Computed values

Q: What does r²SCAN+rVV10 give for a C atom (bonded to H, 2 C and Mg; C-C 1.40 to 1.43 Å, C-Mg 2.42 Å) of intact adsorbed MgCp2 on amorphous Al2O3 with 7.2 F per nm² (coverage 0.90 per nm²) (remark: one small patch, and a learned potential made the glass; the surface is metastable, as it has a lower form; partly dissociated, with a bond stretched by over 18%; a bond of the surface opens)?
A: The internuclear distance of the carbon-hydrogen bond is 1.09 Å and the height relative to the topmost heavy atom of the surface before adsorption is 2.2 Å.